Formula, Symmetry, Method, Result
Hf4InSn, "Cmmm, No. 65", GAM, E_form -0.2 eV per atom
TiCu4Cd, F-43m, DFT-PBEsol, DOS near EF (about ±0.2 eV) 0.349 states/eV per atom; VRH shear modulus G 70.44 GPa; VRH-averaged elastic modulus E 182.3 GPa; elastic stiffness constant C11 224.3 GPa; elastic stiffness constant C12 109.2 GPa; elastic stiffness constant C44 80.63 GPa